First-principles data

2D heterostructure In2Se3-oct/BiITe by r2SCAN+rVV10 with HSE06 band edges (remark: this method failed a lab check: barrier for holes) => hole barrier from the lower sheet into the upper 0.989 eV
LaAlO3(10-14) (R-3c) on LaTaO4(100) (P2_1/c) by r2SCAN+rVV10 with HSE06 band edges => valence offset (film less substrate) 0.474 eV, conduction offset (film less substrate) 0.719 eV